- amorphous In-Ga-Zn oxide (In:Ga:Zn = 4:1:1), O atom (bonded to 2 In and 1 Ga; 3.00 Å from the defect) at an O vacancy holding one H (charge -1; as H on metal; the missing O was bonded to 2 In and 2 Ga; nearest metals Ga at 1.8 Å, Ga at 2.2 Å, In at 2.3 Å, In at 2.3 Å and Ga at 3.4 Å): HSE06 on r²SCAN geometries (remark: such values missed their lab check; a learned potential made the glass; the structure isn't a minimum in HSE06; it may ionize in a larger cell; metals trap two of the electrons, and in HSE06 such forms are almost never as stable as charge +1) ¹⁷O quadrupolar coupling constant C_Q 4.15 MHz
- gaseous HfF(OH)3, name: fluorotrihydroxohafnium: ωB97M-V//ωB97X-D3(BJ) positive-ion energy change on relaxing from the neutral's geometry -0.66 eV
- BPSG dielectric containing three boron and two phosphorus atoms per 14 silicon atoms (represented by Si28B6P4O75), one Xe atom, at one cell's limiting aperture, a ring window of 5 Si, 2 P and 7 O atoms, centered 0.87 Å from the closest atom of the undeformed glass, nearest contact Xe–O 2.87 Å: r²SCAN on r²SCAN+rVV10 geometries (remark: not checked against measurements; the glass is a bond-switching model; bonds of the glass change; counted from a lower form of the glass) energy barrier for permeation from the gas phase to the highest saddle point on the most favourable path through the glass 2.39 eV, migration barrier from the lowest-energy site to the highest saddle point on the most favorable path through the glass 2.20 eV
- amorphous InGaZnO4, Ga atom (neighbours O at 1.84, 1.85, 1.88 and 1.88 Å; H at 2.18 Å; nearest metal Zn at 2.85 Å; 2.18 Å from the defect) at interstitial H (charge 0; as H on metal; nearest metals Zn at 1.7 Å, Ga at 2.2 Å, Zn at 2.8 Å, Ga at 2.8 Å and Ga at 3.0 Å): LAK on r²SCAN geometries (remark: a learned potential made the glass; this form is never the stable one in HSE06) integrated s spin density within the atom's PAW sphere -0.004 electrons, p component of the local spin magnetization in the PAW sphere -0.003 electrons, spin-up minus spin-down d occupation in the atom's PAW sphere 0.007 electrons
- monoclinic HfO2 [P21/c], Co on Hf's site, charge -1, spin 2, about C1 symmetry, nucleus: O with 3 Hf at 2.10 to 2.19 Å and 1 Co at 2.31 Å, 2.31 Å from the atom with the most spin: HSE06 hybrid DFT ¹⁷O Fermi contact term -7.67 MHz, electron–nuclear dipolar coupling constant T for ¹⁷O (A∥ = A_iso + 2T) -2.45 MHz, quadrupolar coupling constant χ of oxygen-17 -1.23 MHz, η_EFG 0.31, atomic spin population (Voronoi partitioning) 0.045 electrons, PAW-sphere s spin population of the atom 0.004 electrons
- anatase TiO2 with 1 Ti replaced by Zr in a supercell of 8 formula units, (001) thin film, 0% in-plane biaxial strain, P-42m, ideal anatase setting with a ≤ b, single domain, clamped cell, 0 K: DFT-LDA (remark: the same calculation in r2SCAN+rVV10 missed its lab check) average static dielectric constant 50.5, static k value in the film thickness direction 25.1, static relative permittivity along the a axis 63.1, b-axis static dielectric constant 63.1, εc(0) 25.1
- wurtzite-type AlN with magnesium substituted on 33.3% and tantalum on 16.7% of the cation sites, fully relaxed, single Al24Mg16Ta8N48 SQS: r2SCAN meta-GGA (remark: the same calculation in r2SCAN+rVV10 missed its lab check; functionals disagree widely) thickness coupling coefficient kt² 31.2 %
- wurtzite GaN, W replacing Ga: HSE06 hybrid DFT (remark: a further charge may be stable) most positive thermodynamically stable charge state 3 e, lowest value of q among the stable charge states 0.00 e
- Si0.5Ge0.5 (100) (2x1, H termination, 1 H/dimer atom), reaction Si-H* + GaMe3 → Si-GaMe2* + CH4 (ligand exchange on a hydrogen-ended surface), surface supercell of 1.22 nm²: ωB97M-V//r²SCAN+rVV10 with a CCSD(T) cluster correction (remark: not checked against measurements; one random arrangement of the alloy) transition-state energy relative to the adsorbed state 1.33 eV, ETS relative to separated reactants 0.78 eV, reverse activation energy from the adsorbed products 1.91 eV, overall activation energy, largest rise from any state to a later one, with desorption included 1.33 eV
- Si_Cu in Cu(111) (site depth 2.1 Å): rev-vdW-DF2 height h of Si above the top atoms of the bare surface -2.09 Å, shift of Si from its lattice site 0.03 Å, d_min(Si–Cu) 2.52 Å, Si Bader charge 0.17 e, largest atomic displacement in the host lattice 0.02 Å
- amorphous mixed oxide of indium, gallium and zinc in the atomic proportions 2:3:1, O atom (bonded to 1 In and 2 Ga; 3.88 Å from the defect) at an O vacancy holding one H (charge +1; as H on metal; the missing O was bonded to 1 In and 2 Ga; nearest metals Ga at 1.8 Å, In at 2.2 Å, Ga at 2.9 Å, Ga at 3.4 Å and Ga at 3.6 Å): HSE06 on r²SCAN geometries (remark: such values missed their lab check; a learned potential made the glass; includes a lasting rearrangement of the glass) ¹⁷O quadrupolar coupling constant C_Q 5.07 MHz
- gas-phase dissociative ionization e⁻ + YH(OEt)2 → Y(OEt)2 + H⁺ + 2 e⁻: PBE0-D3(BJ)//ωB97X-D3(BJ) (remark: not checked against measurements) thermodynamic threshold (T = 0 K) 16.37 eV
- bare (110) face of molybdenum, reaction Mo(PhEt)2 → C16H19Mo* + H* (by C-H scission; Mo(PhEt)2 = bis(ethylbenzene)molybdenum), in-plane cell area 1.12 nm², pressure of the gas 10 Pa: transition-state theory on rev-vdW-DF2//r²SCAN+rVV10 (remark: this method missed its lab check on sticking probabilities; a lower path may exist; crowded by its periodic images; the adsorbed molecule has a nearly broken bond) activation energy for reaction out of the adsorbed state from the Arrhenius equation at 250 °C 0.41 eV, base-10 logarithm of the unimolecular rate constant from the adsorbed state in s⁻¹ at 250 °C 10.1
- hydroxylated α-Al2O3(0001), with 15.3 bridging OH per nm², band of the bend of OH bonded to two Al (mixed with the rock of CH3 bonded to Si; the 3rd highest in wavenumber of 3 such; 2 modes per cell) at the reacting site after the step O-H* + SiMe3Cl → O-SiMe3* + HCl, 1.4 nm² cell: r²SCAN+rVV10 (remark: not checked against measurements; the product may have lower forms) surface-normal component of the infrared intensity per cell 5.4 km/mol
- gaseous GaMe3(CO), name: carbonyltrimethylgallium: ωB97M-V//ωB97X-D3(BJ) positive-ion energy change on relaxing from the neutral's geometry -0.99 eV
- gaseous 4-MeC6H4NH2, name: 4-methylaniline: PBE0-D3(BJ)//ωB97X-D3(BJ) VIE 7.56 eV, adiabatic ionization energy 7.21 eV
- hydroxyl-covered MgO(111) bearing 13.1 bridge-bonded OH per nm², Mg atom (bonded to 3 O of the surface) of the adsorbed product of the step O-H* + O-Mg(C5H5)* → (O)2Mg* + CpH (earlier: MgCp2 binds at O-H and loses Cp as CpH), adsorbed at an areal density of 1.09/nm²: r²SCAN on r²SCAN+rVV10 geometries (remark: the product may have lower forms) Bader charge on Mg in the ground state 1.61 e, Mg Bader charge (core-hole state, incl. hole charge) 2.08 e, Bader electron gain ΔN of the adsorbate in response to core ionization (overestimates the transferred charge) 0.53
- gaseous GeHI2⁻, singlet, anion of: diiodogermyl radical: ωB97X-D3(BJ) zero point energy (ZPE) 0.224 eV
- nitrogen-containing SiO2 on the ±(0001) surfaces of 4H-SiC, Si atom (bonded to 1 H at 1.74 Å and 4 C at 1.90 to 2.00 Å; bonded to the added H; 3.1 Å into the 4H-SiC from the interface at the Si face (0001) of 4H-SiC) at interstitial H (charge -1; 2.5 Å into the 4H-SiC from the interface at the Si face (0001) of 4H-SiC) in a stack: HSE06 ΔSCF (remark: atoms' shifts narrowly missed their lab check; one small model of the interface; the frozen core made Si's shifts 12% too large in test molecules) shift in the silicon 2p core-electron binding energy from its mean inside the pristine 4H-SiC -0.40 eV
- wurtzite ZnO [#186], Sn replacing Zn, charge +1, spin 1/2, about C3v symmetry, nucleus: O with 4 Zn at 1.96 to 1.99 Å, 3.79 Å from the atom with the most spin, mean of 9 alike: HSE06 hybrid DFT (remark: probably depends on the cell's size) ¹⁷O A-tensor eigenvalue of smallest magnitude -17.7 MHz, ¹⁷O A-tensor eigenvalue of intermediate magnitude -17.8 MHz, ¹⁷O A-tensor eigenvalue of largest magnitude -20.2 MHz, core correction A1c to the ¹⁷O Fermi-contact hyperfine coupling 0.12 MHz
- Se(OH) + O channel of gas-phase SeO(OH) dissociation: CCSD(T)//ωB97X-D3(BJ) (remark: not checked against measurements) bond dissociation energy at 0 K 4.11 eV
- gas-phase reaction ZrCpI3 → ZrCpI2 + I: a collision-limit estimate on ωB97M(2)//PBE0-D3(BJ) (remark: not checked against measurements) upper-bound log10 k(p→∞) at 200 °C, with k in s⁻¹ -18.3, upper-bound log10 k(p→∞) at 300 °C, with k in s⁻¹ -12.2, upper-bound log10 k(p→∞) at 400 °C, with k in s⁻¹ -7.9
- aqueous half-reaction [Fe(CN)4(H2O)2]⁻ + e⁻ ⇌ [Fe(CN)4(H2O)2]²⁻, ligand, in any protonation state: cyanide: ωB97M-V/SMD//B3LYP-D4 with 12 explicit outer waters (remark: the method's mean absolute error on like measurements is 0.19 V; a species may have a lower form) standard reduction potential E° versus the standard hydrogen electrode 0.47 V
- amorphous mixed oxide of indium, gallium and zinc in the atomic proportions 2:1:2, O atom (bonded to 1 In and 2 Ga; to 2 In and 2 Ga without the defect; 2.99 Å from the defect) at an O vacancy holding two H (charge +2; as one H on metal and a hydroxyl; the missing O was bonded to 1 In, 1 Ga and 2 Zn; nearest metals Zn at 1.8 Å, Zn at 2.0 Å, Ga at 2.2 Å, In at 2.9 Å and Zn at 3.3 Å): HSE06 on r²SCAN geometries (remark: such values missed their lab check; a learned potential made the glass) ¹⁷O quadrupolar coupling constant C_Q 5.09 MHz
- cluster of 2 Ru atoms on Si(111) with each top Si atom bonded to one CH3, minimum-energy configuration found, non-reacted with the surface: r²SCAN+rVV10 (remark: this method missed its lab check; may include a change of the surface itself; an atom lies within the surface; includes the cost of raising sunken adatoms to the surface; a much lower form may have been missed; rests on an intact structure that is metastable against reacting with the surface) energy released per atom when isolated adatoms aggregate into the cluster (positive if exothermic) -3.16 eV, dissociation energy for loss of one atom as an isolated adatom -6.32 eV
- reactant complex (RC) of the protolysis Ir(CH2CHCH2)(CO)3(g) + HCOOH(g) → Ir(HCOO)(CO)3(g) + CH3CHCH2(g), singlet state: ωB97X-D3(BJ) r_H–C (bond formed during the reaction) 3.33 Å, hydrogen-carbon bond order from Mayer analysis for the bond that the reaction forms 0.00
- c-C5H5(a) + O(a) → c-[CCHCHCHCH](a) + OH(a) on Ir(111): r²SCAN+rVV10//rev-vdW-DF2 (remark: the same calculation in rev-vdW-DF2 missed its lab check) E_act vs. separately adsorbed reactants 1.81 eV
- wurtzite-type Ga0.75Sc0.25N with indium substituted on 4.17% of the cation sites, cell relaxed to zero stress, single Ga34Sc12In2N48 SQS, all units switched together via the layered hexagonal phase: r²SCAN+rVV10 average displacement of the anions with respect to the cations 1.221 Å, effective anion charge averaged over the switching path -3.00 e
- monoclinic ZrO2, H interstitial complexed with interstitial O, net charge -1 e: r2SCAN meta-GGA q_Bader(Zr) for one atom 2.5 Å from the defect center 2.65 e, q_Bader(O) for one atom 2.6 Å from the defect center -1.36 e, mean QTAIM charge q(O) of 2 atoms 2.8 Å from the centre of the defect -1.29 e, mean QTAIM charge q(Zr) of 2 atoms 2.9 Å from the centre of the defect 2.64 e, q_Bader(O) for one atom 2.9 Å from the defect center -1.36 e, q_Bader(Zr) for one atom 3.1 Å from the defect center 2.64 e
- reaction Ru(C2H5)Cp(CO)2(g) + 16 H2O(g) → Ru(s) + 9 CO2(g) + 21 H2(g): ωB97M(2) with measured sublimation enthalpies (remark: the same calculation in ωB97M-V missed its lab check) ΔH_rxn(298 K) 5.90 eV
- gaseous IrI2⁻, anion of: iridium diiodide: ωB97M-V//ωB97X-D3(BJ) multiplicity of the electronic ground state 3
- polar orthorhombic (Pca21) HfO2 with Mg on 6.25% of the cation sites and compensating vacancies on 3.12% of the O sites, (111) film at 0% biaxial strain, one quasi-random Hf30Mg2O62 cell, single domain, axis 1 the long one and 3 along the polarization as counted from fluorite: DFT (PBEsol) (remark: not checked against measurements) second-order elastic constant C11 355 GPa, second-order elastic constant C22 373 GPa, second-order elastic constant C33 383 GPa, second-order elastic constant C23 128 GPa, second-order elastic constant C13 111 GPa, second-order elastic constant C12 140 GPa